Computed values

a-In-Ga-Zn-O (In:Ga:Zn = 4:2:3) containing an Cl_i defect, at a site where it rests at charge -1 as a chloride ion, with Cl bonded to Zn at 2.39 Å, In at 2.78 Å, In at 2.82 Å, Fermi level at the conduction band minimum, against ½Cl2
functional: HISS
remark: a learned potential made the glass; not checked against measurements; one site in one model
ΔEf (charge -1): -1.83 eV

hexagonal P3 Sc7 (P6₃mc)
functional: rev-vdW-DF2
remark: not checked against measurements
formation enthalpy (from solid Sc and black phosphorus): -1.01 eV per atom

the reaction cyclo[CH(SiCl2)CHCHCHCH]* → (Cp)* + SiCl2* on Si-terminated Mo3Si(110)
functional: r²SCAN+rVV10//rev-vdW-DF2
remark: the same calculation in rev-vdW-DF2 missed its lab check; the barrier may be far too high, as the path may not begin at the reactant's lowest pose
transition-state energy relative to the adsorbed reactant: 1.11 eV

hydroxylated (1̄11) face of monoclinic-phase HfO₂ bearing 2.3 terminal and 2.3 bridging OH groups per square nanometer, Cl atom (bonded to Si; accepting an H bond from O) of intact adsorbed Si(nPr)Cl3, coverage 0.76 per nm²
functional: r²SCAN on r²SCAN+rVV10 geometries
remark: at best metastable, as a reacted form is lower
ground-state q_Bader(Cl): -0.76 e
Bader charge of Cl with the core hole (hole charge included): 0.01 e
increase in the adsorbate's Bader electron population with the core hole (an overestimate of the charge transfer): 0.13

hydroxylated monoclinic ZrO2(-111), with 4.5 bridging OH per nm², O atom (in C4H10O3P; bonded to H and P, and to Zr of the surface; donating an H bond to O) of reacted BuPO3H2 (split into C4H10O3P (on Zr) and H (on O)), coverage 0.75 per nm²
functional: PBEsol ΔSCF on r²SCAN+rVV10 geometries
remark: its lab check passed, but had no case like this; other products may be lower
O 1s XPS binding energy referred to the vacuum level of the surface before adsorption and calibrated to a single measured peak: 537.51 eV
ΔEB(O 1s) relative to the substrate line: 2.68 eV

gas-phase dissociation EtCOOH → CH3CH2CO + OH, parent molecule: propionic acid
functional: r²SCAN-D4//ωB97X-D3(BJ)
remark: not checked against measurements
D_0: 4.53 eV

Ru (0001), bare, reaction RuO4 → RuO3* + O* at a full inhibitor layer of hexanethiol (bound by HexSH → C6H13S* + ½ H2; 5.7 per nm²), less one molecule per cell,, 1.57 nm² cell
functional: optB88-vdW//r²SCAN+rVV10
remark: not checked against measurements; an unconfirmed saddle; its electronic state is in doubt
saddle-point energy relative to the isolated reactants: -3.67 eV
energy barrier with respect to the adsorbed state: 0.07 eV
inhibitor-induced shift in transition-state energy (inhibited minus uninhibited surface, each at its best site): 0.89 eV

acid hydrolysis of the Si–C bond in the low-k organosilicate cluster model SiF₃-CH₃ by aqueous H₃O⁺, 3 further explicit waters, etchant at 1 mol/L, associative path
functional: ωB97M-V/SMD//B3LYP-D4
remark: this method missed its lab check; probably too high, as the hydronium must stay beside the bond
gas-phase electronic energy component of the Gibbs free energy of activation at 25 °C: 202.6 kJ mol⁻¹
implicit solvation contribution to the free energy barrier at 25 °C: -80.5 kJ mol⁻¹
zero-point component ΔE_ZPE of the Gibbs activation energy at 25 °C: 3.9 kJ mol⁻¹
thermal enthalpy term ΔH‡_therm of the Gibbs energy of activation at 25 °C: -6.9 kJ mol⁻¹
-TΔS term in the Gibbs free energy barrier at 25 °C: 65.9 kJ mol⁻¹

stack of two antiparallel PtS₂ monolayers slipping from the AbC AcB to the AbC BaC stacking sequence, at -2% biaxial strain, sites lettered from the bottom, anions in capitals
functional: optB86b-vdW
remark: not checked against measurements; sensitive to the choice of valence shells
shear domain wall energy γDW from the Frenkel-Kontorova model: 0.847 eV/nm
tensile-type domain boundary energy (Frenkel-Kontorova): 1.459 eV/nm
width of a tensile stacking boundary according to the Frenkel-Kontorova model: 5.21 nm

N_O defect in a-In-Zn-O (In/Zn = 1/3), at an O site originally bonded to Zn at 1.93 Å, Zn at 2.02 Å, Zn at 2.03 Å, In at 2.11 Å
functional: HSE06
remark: a learned potential made the glass; not checked against measurements, and a related check on crystals missed; one site in one model
energy change on filling the oxygen vacancy from ½N₂ (charge 0 before and -1 after, Fermi level at the conduction band edge, negative if favourable): 0.34 eV
energy change on filling the oxygen vacancy from ½N₂ (charge +2 before and -1 after, Fermi level at the conduction band edge, negative if favourable): 0.06 eV

gas-phase reaction ReBr(CO)5 → Re(CO)5 + Br
functional: a collision-limit estimate on CCSD(T)//PBE0-D3(BJ)
remark: not checked against measurements
common logarithm of an upper bound on the high-pressure-limit rate constant in s⁻¹ at 200 °C: -18.2
common logarithm of an upper bound on the high-pressure-limit rate constant in s⁻¹ at 300 °C: -12.1
common logarithm of an upper bound on the high-pressure-limit rate constant in s⁻¹ at 400 °C: -7.8

cubic Co1 Si2 (Fm3̄m), stoichiometric crystal
functional: PBEsol + transition-state theory with r²SCAN vibrations
remark: the same calculation in r2SCAN missed its lab check on diffusion in compounds; the vibrations may not be converged with the k-points; a lower path may exist
log10 of the mass-transport (non-tracer) diffusion coefficient of Co in cm²/s at 100 °C: -45.2
log10 of the mass-transport (non-tracer) diffusion coefficient of Co in cm²/s at 300 °C: -30.4
log10 of the mass-transport (non-tracer) diffusion coefficient of Co in cm²/s at 400 °C: -26.3

wurtzite GaN with Zn on 25% of the cation sites and Ti on 25% of the cation sites, stress-free, one quasi-random Ga24Zn12Ti12N48 cell, lowest unconstrained path found for polarization reversal in 48 formula units
functional: r²SCAN
remark: not checked against measurements
ferroelectric switching energy barrier: 86.1 meV per formula unit

gas-phase dissociative ionization e⁻ + HiPr-amd → CH3CHNC(CH3)NHCH(CH3)2⁺ + CH3 + 2 e⁻, parent molecule: N,N'-diisopropylacetamidine
functional: PBE0-D3(BJ)//ωB97X-D3(BJ)
reaction threshold energy from thermochemistry at 0 K: 8.27 eV

decomposition of adsorbed CH₂CH to adsorbed CH₂ and adsorbed CH on the Mo(321) surface
functional: RPBE//rev-vdW-DF2
remark: the barrier may be too low, as DFT didn't follow the whole path
transition-state energy relative to the adsorbed reactant: 0.79 eV

amorphous In-Ga-Zn oxide (In:Ga:Zn = 3:1:2), O atom (bonded to 2 In and 2 Zn; 3.01 Å from the defect) at interstitial H (charge -1; as H on metal; nearest metals Zn at 1.7 Å, In at 1.9 Å, Ga at 2.4 Å, Zn at 3.2 Å and In at 3.3 Å)
functional: LAK on r²SCAN geometries
remark: such values missed their lab check; a learned potential made the glass; usually not the lowest form at this charge
nuclear quadrupole coupling constant C_Q of ¹⁷O: -2.38 MHz

bare RuAl(110) surface, surface Ru atom (bonded to H, 6 Al and 4 Ru, and to C of the adsorbate; level with the adsorbate-free surface's top heavy atom; one of 4 alike) beside intact adsorbed Ta(NMe2)5, coverage 1.00 per nm²
functional: RPBE ΔSCF on r²SCAN+rVV10 geometries
remark: its lab check passed, but had no case like this; at best metastable, as a reacted form is lower
ΔEB(Ru 3d5/2) relative to the substrate line: -0.05 eV

β-Si₃N₄, P substitutional on Si, charge -2, spin 1/2, about C1 symmetry, nucleus: Si with 4 N at 1.72 to 1.75 Å, 2.59 Å from the atom with the most spin
functional: PBEsol on HSE06 geometries
remark: this charge is never the stable one; the isotropic part lacks core polarization
isotropic ²⁹Si hyperfine parameter A_iso: -15.9 MHz
²⁹Si dipolar hyperfine coupling T (A∥ = a_iso + 2T): -2.50 MHz

amorphous multicomponent oxide with In, Ga and Zn cations in a mole ratio of 5:1:3, O atom (bonded to 1 In and 3 Zn at 1.90 to 2.11 Å), defect-free, quenched sample 3
functional: r²SCAN with semicore states
remark: such values missed their lab check; a learned potential made the glass; the sign means little, as η is near 1
nuclear quadrupole coupling constant C_Q of ¹⁷O: -1.88 MHz

O-deficient, N-doped monoclinic ZrO₂ (P21/c), 3.12% of anion sites holding N and 1.56% of O sites empty for charge neutrality, stress-free, Zr32O61N2 cell
functional: r²SCAN+rVV10
remark: not checked against measurements
mean electronic dielectric constant: 4.96

wurtzite-type AlN with lithium substituted on 8.33% and vanadium on 8.33% of the cation sites, stress-free, one quasi-random Al40Li4V4N48 cell
functional: HSE06
remark: not checked against measurements; only r2SCAN+rVV10 found the lowest electronic state
unit-cell edge length a: 3.136 Å
c-axis lattice constant: 4.937 Å

As_Si substitutional defect at the (011) twin boundary in C54-type TiSi₂, substituting for Si 2.0 Å from the boundary plane, one solute atom per 1.13 nm², with a the shortest axis and c the longest
functional: r²SCAN
remark: not checked against measurements
segregation energy from substitutional solution in the TiSi₂ bulk (negative when the solute is bound): -0.01 eV

Pca2₁ Hf₀.₅Zr₀.₅O₂ with Gd on 12.5% and Nb on 12.5% of the cation sites, stress-free, one quasi-random Hf12Zr12Gd4Nb4O64 cell
functional: LDA
remark: not checked against measurements
mean electronic dielectric constant: 5.50

diamond cubic Si (Fd-3m), B on Si's site next to Ga on Si's site, charge 0, C3v symmetry
functional: RPBE at r²SCAN's lattice
remark: the structure may be metastable in r2SCAN; the ground state's spin is unsure; the structure changed as it relaxed
average B–Si bond length (3 bonds of the defect B, 64-site supercell, single k-point): 2.044 Å

monoclinic (P21/c) ZrO2 with Al on 6.25% of the cation sites and compensating vacancies on 1.56% of the O sites, clamped to the polar phase's (001) plane at +2% biaxial strain, in its own lowest orientation, one quasi-random Zr30Al2O63 cell
functional: r²SCAN+rVV10
CN_eff(Al): 5.1
average length of bonds to Al: 1.917 Å
CN_eff(Zr): 6.5
average length of bonds to Zr: 2.132 Å
CN_eff(O): 3.3
average length of bonds to O: 2.118 Å

clean Mo(110) surface versus an a-SiO₂ surface with 4.1 OH groups per nm², initial uptake of triethylaluminium after the inhibitor aniline (100 Pa; a layer with a one-molecule gap in each cell wherever it stays), precursor at 10 Pa
functional: transition-state theory on rev-vdW-DF2//r²SCAN+rVV10 (no better than guessing on published processes)
remark: this method missed its lab check on sticking probabilities; first steps on ideal surfaces, not a film's selectivity; one patch of a glass that a learned potential made; the limits are for a further step that takes 1 s or no time; the slab has a lower form; this approach missed its lab check on selectivity; uptake on Mo(110) may be too high
lower bound on log10(r_uptake on Mo(110) / r_uptake on SiO₂) at 250 °C: -1.9
lower bound on log10(r_uptake on Mo(110) / r_uptake on SiO₂) at 350 °C: -4.6
orders of magnitude by which uptake on Mo(110) is faster than on SiO₂ at 250 °C, upper limit: 0.0
orders of magnitude by which uptake on Mo(110) is faster than on SiO₂ at 350 °C, upper limit: 0.1

gas-phase dissociative ionization e⁻ + BCl2(StBu) → BCl(StBu) + Cl⁺ + 2 e⁻
functional: r²SCAN-D4//ωB97X-D3(BJ)
remark: not checked against measurements
reaction threshold energy from thermochemistry at 0 K: 17.80 eV

incorporated water (one molecule, as H2O or two hydroxyls) in low-density InGaZnO₄ glass (ρ = 5.24 g·cm⁻³), at a site beside a void where it rests at charge 0 as two hydroxyls, with O bonded to Zn at 2.04 Å, In at 2.15 Å, In at 2.61 Å, and O bonded to Zn at 1.90 Å, Zn at 2.00 Å, Fermi level at the conduction band minimum, against water vapour
functional: HSE06 (relaxed in HSE06)
remark: a learned potential made the glass; not checked against measurements, and a related check on crystals missed; without dispersion; one site in one model
ΔEf (charge 0): -1.24 eV

Si2N2O (Cmc21), Fe on Si's site, charge 0, spin 2, about C1 symmetry, nucleus: O with 1 Si at 1.62 Å and 1 Fe at 1.77 Å, 1.77 Å from the atom with the most spin
functional: r²SCAN on HSE06 geometries
remark: in a test radical the isotropic part was over 25% off the all-electron value
isotropic hyperfine parameter a for ¹⁷O: -12.8 MHz
A_dip(¹⁷O) (A∥ = A_iso + 2A_dip): 3.61 MHz

Te-site Sn in free-standing 2H-MoTe₂ single layer
functional: HSE06
remark: the spin is unsure; such sites, shapes and spins missed their lab check
net spin magnetic moment (q = 0): 2 μ_B

hexagonal Al3 Ir1 (P6₃/mmc), Al lattice sites left vacant at random, 6.2 per 100 lattice sites, or 8% of the Al sites
functional: PBEsol
remark: the perfect host distorts too
typical nearest-neighbor distance d(Ir–Ir): 4.10 Å
typical nearest-neighbor distance from Ir to Al: 2.42 Å
typical nearest-neighbor distance d(Al–Al): 2.70 Å

am-SiO₂ with a surface concentration of 4.1 Si-CH₃ moieties per nm², Si atom (in Cl3Si; bonded to 3 Cl, and to O of the surface) of reacted SiCl4 (split into Cl3Si (on O) and Cl (on Si)), coverage 0.69 per nm²
functional: HSE06 ΔSCF on r²SCAN+rVV10 geometries
remark: not checked against measurements; one small patch, and a learned potential made the glass; other products may be lower
XPS chemical shift of Si 2p3/2 vs. Si bonded to 4 Cl in SiCl₄(g): -1.56 eV